Computed values

Au substituting for Rh in TiRhCo2 [P4/mmm] (1 in 8) was studied in DFT (r2SCAN), where its a-axis length equals 3.654 Å, its unit-cell edge length c equals 3.654 Å, its average distance from the dopant site to its 12 nearest neighbors equals 2.616 Å and its change in average atomic volume equals 0.795 %.